Calculated properties

When a tungsten atom occupying a scandium lattice site (12-fold site) in Sc4PdIn3 (No. 123) (25% W) is calculated with GGA-PBEsol, the density of states within about 0.4 eV of the Fermi level is 0.997 states/eV per atom. We ran r²SCAN on Co substituting for Cr in CrN (I4/m) (1 in 12) and found that its density of states within about 0.4 eV of the Fermi level is 0.653 states/eV per atom. We ran HSE on Y8P3S4 (No. 12) and found that its density of states within about 0.4 eV of the Fermi level is 0.310 states/eV per atom. When Ag substituting for Cu in Ti2FePt2CuAl2 (P-4m2) (1 in 4) is calculated with GGA-PBEsol, the density of states within about 0.4 eV of the Fermi level is 0.536 states/eV per atom, the spin polarisation near the Fermi level is 18.47 %, the net spin moment of the cell is 6.058 μB and the largest spin moment on one atom is 1.575 μB. When a magnesium atom occupying an indium lattice site (next to 3 As, 2 In and 1 Sb) in In3AsSb2 (No. 1) (1 in 18) is calculated with GGA-PBEsol (remark: doubtful), the density of states within about 0.4 eV of the Fermi level is 0.350 states/eV per atom. We ran rMS-RPBEl on BaSrRu2O6 (P63/mmc) and found that its density of states within about 0.4 eV of the Fermi level is 0.573 states/eV per atom. When Sc substituting for Mg in MgFeBi2O6 (R3) (1 in 4) is calculated with LDA+U, the density of states within about 0.4 eV of the Fermi level is 0.120 states/eV per atom, the spin polarisation near the Fermi level is 48.64 %, the net spin moment of the cell is 16.86 μB and the largest spin moment on one atom is 4.188 μB. We ran HSE12s on NbMo3Se6Te2 (No. 1) and found that its density of states within about 0.4 eV of the Fermi level is 0.252 states/eV per atom. We ran r²SCAN on an iridium atom occupying a cobalt lattice site (next to 4 Al and 4 Co) in Co3Al (No. 225) (1 in 24) and found that its density of states within about 0.4 eV of the Fermi level is 0.780 states/eV per atom, its spin polarisation near the Fermi level is -58.48 %, its net spin moment of the cell is 38.07 μB and its largest spin moment on one atom is 2.112 μB. When Hf3Ni2Si2Ge2 (No. 8) is calculated with r²SCAN+rVV10, the density of states within about 0.4 eV of the Fermi level is 0.360 states/eV per atom and the energy of mixing from Hf3Ni2Si4 and Hf3Ni2Ge4 in the C2/m structure is 10.07 meV/atom. When a neutral missing selenium atom (site 1 of 5) in HfSeTe (No. 1) (30-atom cell) is calculated with r²SCAN+D3(BJ), the density of states within about 0.4 eV of the Fermi level is 0.347 states/eV per atom. When a manganese atom occupying a nickel lattice site in NbNi2 (No. 227) (1 in 16) is calculated with r²SCAN, the density of states within about 0.4 eV of the Fermi level is 0.997 states/eV per atom, the spin polarisation near the Fermi level is 8.51 %, the net spin moment of the cell is 13.22 μB and the largest spin moment on one atom is 3.032 μB. When ZrCu7Al5 (Cm) is calculated with r²SCAN+SOC, the density of states within about 0.4 eV of the Fermi level is 0.276 states/eV per atom. We ran mBEEF on Pt2CuAl (No. 139) and found that its density of states within about 0.4 eV of the Fermi level is 0.250 states/eV per atom. We ran SCAN on a palladium atom occupying a platinum lattice site (site 1 of 3) in Zr3Pt4 (No. 148) (1 in 16) and found that its density of states within about 0.4 eV of the Fermi level is 0.564 states/eV per atom. We ran r²SCAN on Mg4ZrNb3N8 (No. 166) and found that its density of states within about 0.4 eV of the Fermi level is 0.272 states/eV per atom. When Pd2Sn (No. 189) is calculated with r²SCAN, the density of states within about 0.4 eV of the Fermi level is 0.275 states/eV per atom. When a fluorine atom occupying a boron lattice site in Ba2Pd6BAs (No. 166) (1 in 4) is calculated with r²SCAN, the density of states within about 0.4 eV of the Fermi level is 0.453 states/eV per atom. We ran TM on Mg2Sc3MnS8 (No. 166) and found that its density of states within about 0.4 eV of the Fermi level is 0.147 states/eV per atom, its spin polarisation near the Fermi level is 99.59 % and its largest spin moment on one atom is 3.780 μB. We ran GGA-PBEsol on rock-salt LaTe (Fm-3m) and found that its density of states within about 0.4 eV of the Fermi level is 0.655 states/eV per atom, its shear modulus (Hill average) is 23.29 GPa, its Young's modulus (Hill average) is 62.18 GPa, its elastic constant C11 is 162.3 GPa, its elastic constant C12 is 13.02 GPa and its elastic constant C44 is 7.75 GPa. We ran rev-vdW-DF2 on a germanium atom occupying a nickel lattice site in CuAl2-type Ta2Ni (25% Ge) and found that its density of states within about 0.4 eV of the Fermi level is 0.818 states/eV per atom. When a zinc atom occupying a copper lattice site (site 1 of 3) in Cu5In (No. 65) (1 in 30) is calculated with GGA-PBEsol, the density of states within about 0.4 eV of the Fermi level is 0.309 states/eV per atom. We ran GGA-PBEsol on Y2Cu2In (No. 12) and found that its density of states within about 0.4 eV of the Fermi level is 0.735 states/eV per atom. When neutral helium at an interstitial site in PdAg2GaF6 (No. 2) (30-atom cell) is calculated with GGA-PBEsol (remark: doubtful: the average over energy may be far from the value at the Fermi level itself, and can even change the other way), the density of states within about 0.4 eV of the Fermi level is 0.278 states/eV per atom. When CaMg2Ag4 (I4/mmm) is calculated with r²SCAN+D4, the density of states within about 0.4 eV of the Fermi level is 0.345 states/eV per atom. When a neutral Ni vacancy (site 3 of 3) in Ca2Ni3P4 (P-4m2) (36-atom cell) is calculated with GGA-PBEsol, the density of states within about 0.4 eV of the Fermi level is 0.482 states/eV per atom. We ran vdW-DF-cx on W3Sn (No. 223) and found that its density of states within about 0.4 eV of the Fermi level is 0.514 states/eV per atom. We ran GGA-PBEsol on Nb2WMo3 (No. 65) and found that its density of states within about 0.4 eV of the Fermi level is 0.539 states/eV per atom. We ran HSE on Lu substituting for Sr in SrCuSb (P63/mmc) (25% Lu) and found that its density of states within about 0.4 eV of the Fermi level is 0.283 states/eV per atom. We ran r²SCAN-L on a selenium atom occupying a nitrogen lattice site (next to 2 Hf, 2 Nb and 2 Ti) in HfTi2NbN4 (No. 65) (1 in 16) and found that its density of states within about 0.4 eV of the Fermi level is 0.376 states/eV per atom. We ran optB88-vdW on HfTiMo2N2 (No. 6) and found that its density of states within about 0.4 eV of the Fermi level is 0.477 states/eV per atom. We ran HSE on a niobium atom occupying a hafnium lattice site in HfZrN2 (No. 187) (1 in 9) and found that its density of states within about 0.4 eV of the Fermi level is 0.213 states/eV per atom.